Computed values

With PW6B95-D3(BJ)//ωB97X-D3(BJ), we obtain for an intermediate in the gas-phase ligand-exchange reaction Hf(CH₃O)₄ + BH₃ → HfH(CH₃O)₃ + BH₂OCH₃ (singlet, both breaking and forming bonds present) (remark: not checked against measurements) a H(298 K) − ΣH(free reactants, 298 K) of -136.9 kJ/mol.
Calculations on the reaction Mo(MeCp)(CO)2(NO) → O* + C8H7MoNO2* (Mo(MeCp)(CO)2(NO) = dicarbonyl(methylcyclopentadienyl)(nitrosyl)molybdenum) at a full inhibitor layer of acetic acid (bound by AcOH → C2H3O2* + ½ H2; 5.6 per nm²), less one molecule per cell, on bare TiN(100) slab (1.78 nm² periodic slab, gas held at 10 Pa) with transition-state theory on rev-vdW-DF2//r2SCAN+rVV10 (remark: not checked against measurements; with estimated vibrations) yield a log10 γ (γ = reaction probability per collision) at 250 °C of -4.4.
With PBEsol ΔSCF on HSE06 geometries, we obtain for the mean line of the regular O atoms inside the amorphous Al2O3 in a stack of (100)-oriented orthorhombic HfO₂ on amorphous Al₂O₃ (remark: one small model of the interface; the band offset between the layers probably has the wrong sign) a core-level O 1s binding energy (from the valence band maximum of orthorhombic HfO2, calibrated to one measured line) of 529.24 eV.
With rev-vdW-DF2//r2SCAN+rVV10, we obtain for the reaction Cl* + H* → HCl(g) (recombinative desorption) with one atom from each of two neighbouring top atoms that aren't dimerised (SiH-Cl and SiH-H) on Si(001)-2×1, otherwise covered with H, at +1.5% in-plane strain (2.44 nm² supercell) (remark: not checked against measurements) a ΔE_rxn (separated products) of 0.92 eV, an energy change of reaction up to the adsorbed products of 0.78 eV and a desorption energy E_des (gaseous product) of 0.14 eV.
Calculations on an O atom (bonded to 1 In, 2 Ga and 1 Zn; 2.65 Å from the defect) at an O vacancy holding two H (charge +2; as one H on metal and a hydroxyl; the missing O was bonded to 2 In, 1 Ga and 1 Zn; nearest metals Ga at 1.7 Å, In at 2.2 Å, Zn at 2.6 Å, In at 2.7 Å and Ga at 3.7 Å) in amorphous In-Ga-Zn-O (In:Ga:Zn = 1:3:2) with LAK on r2SCAN geometries (remark: such values missed their lab check; a learned potential made the glass) yield a NQCC C_Q for ¹⁷O of -1.46 MHz.
With DFT-r2SCAN, we obtain for an O atom (bonded to 1 In and 3 Zn; 3.26 Å from the defect) at interstitial H (charge -1; as a hydroxyl; nearest metals Zn at 2.3 Å, In at 2.4 Å, Zn at 2.4 Å, Zn at 2.5 Å and Zn at 2.8 Å) in a-InGaZnO₄ (remark: not checked against measurements; a learned potential made the glass; it may ionize in a larger cell; metals trap two of the electrons, and in HSE06 such forms are almost never as stable as charge +1; includes a lasting rearrangement of the glass; without the cell's charged background, about 0.2 eV higher per unit of positive charge; with the core hole its sign may differ) an initial-state chemical shift of the O 1s binding energy from its mean in the defect-free film of -0.28 eV and an O 1s binding energy shift without final-state effects, relative to the same atom in the absence of the defect of 0.21 eV.
Calculations on substitutional Ru on the In site (Ru_In) in zinc-blende indium monophosphide with r2SCAN+rVV10 with HSE06 band edges (remark: such peaks were too low in GaN) yield a free-to-bound emission peak (radiative hole capture, initial q = 0) of 0.71 eV.
With r2SCAN+rVV10 on rescaled r2SCAN geometries, we obtain for interstitial F in PtAl2 (Fm-3m) (most stable site, F next to 2 Al and 1 Pt, F taken from F2 gas) (remark: not checked against measurements; a lower, broken-up form of the interstitial isn't counted) a solution energy without ZPE correction of -1.84 eV and a solution energy including r2SCAN zero-point energy of -1.82 eV.
Calculations on the dissociation of adsorbed NH₃ into adsorbed NH₂ and H on F-precovered Mo(110) (7.1 F atoms per nm²) (supercell area of 1.12 nm²) with harmonic transition-state theory on RPBE//rev-vdW-DF2 (remark: the barrier may be too high, as the path starts above the reactants' lowest state; the layer rearranges into a higher form than its reference, and a lower one may exist) yield a log10(kf/s⁻¹) at 200 °C of 2.1, a log10(kf/s⁻¹) at 300 °C of 4.0, a log10(kf/s⁻¹) at 400 °C of 5.3 and a log10 kb (s⁻¹ per site, unit coverages) at 300 °C of 2.2.
With DD-PBE0, we obtain for amorphous indium gallium zinc oxide (In:Ga:Zn = 3:2:1 in atomic ratio) with interstitial hydrogen (mean across sites) (remark: a learned potential made the glass; not checked against measurements; some of its traps are shallow in r2SCAN, and may ionise in a larger cell) an energy of a hydroxyl with two nearby trapped electrons relative to the hydride in charge state -1 of -0.43 eV.
Calculations on the gas-phase reaction Zn(NEt2)2 + H2O → Zn(NEt2)(OH) + HNEt2 with transition-state theory on CCSD(T)//PBE0-D3(BJ) (remark: not checked against measurements; the saddle lies below the separated products; the reactants first form a complex; the barrier from the reactants' complex may be much higher) yield a log10 of the pseudo-first-order rate constant in s⁻¹ at 100 Pa of co-reactant and 200 °C of 4.9, a log10 of the pseudo-first-order rate constant in s⁻¹ at 100 Pa of co-reactant and 300 °C of 4.6 and a log10 of the pseudo-first-order rate constant in s⁻¹ at 100 Pa of co-reactant and 400 °C of 4.3.
Calculations on the splitting of molecularly adsorbed P2 into 2 P adatoms on the Si-terminated (112) facet of tetragonal-phase WSi₂ with rev-vdW-DF2 (remark: this method missed its lab check; the surface itself rearranges) yield a reaction barrier measured from the adsorbed reactant of 0.34 eV.
With ωB97M-V/SMD//B3LYP-D4, we obtain for In–N bond oxidation in InCl₂(H₂O)-NH₂ (InN cluster model) by aqueous H₂O₂ (multistep oxidation in 1 M etchant with 3 extra explicit solvent waters) (remark: this method missed its lab check; the change with temperature is unreliable; probably too high, as this functional overestimates saddles with a long O-O bond; the metal has fewer neighbors than in many solids, so may react far more easily than its film; the metal may hold too few waters; ωB97M-V's barriers on metals are below measured ones) a Gibbs energy of activation at 80 °C taken as the largest increase from the reactants or any preceding minimum of 143.7 kJ/mol and a base-10 logarithm of the per-bond Eyring rate in s⁻¹ at 80 °C and an etchant concentration of 1 mol L⁻¹ of -8.4.
Calculations on the decomposition of surface-bound CH₂CH₂OH to surface-bound CH₂CHOH and hydrogen adatom on Ni(111) with rev-vdW-DF2 (remark: not checked against measurements) yield a ΔrE for separately adsorbed species of -0.35 eV.
With PBE0-D3(BJ), we obtain for the gas-phase reaction SnH2(NMe2)2 → SnH2(NMe2) + NMe2 a length of the Sn-N bond to the dissociating ligand before dissociation of 2.020 Å, a total WMBO to the leaving ligand of 0.82, a relaxed bond stiffness (inverse compliance) of the bond being cleaved of 269 N/m, a q_Bader(LG), reactant (LG = leaving group) of -0.54 e and an electronic dissociation energy to unrelaxed fragments of 265 kJ/mol.
Calculations on the reaction RhCp(CO)2(g) + 1/2 H2(g) → Rh(s) + CpH(g) + 2 CO(g) with RPBE//rev-vdW-DF2 (remark: this method missed its lab check, putting depositions too far uphill) yield a ΔEel for the reaction of 1.35 eV, a reaction free energy at 200 °C with each gas at 1 bar of 0.25 eV, a reaction free energy at 300 °C with each gas at 1 bar of 0.03 eV and a reaction free energy at 400 °C with each gas at 1 bar of -0.18 eV.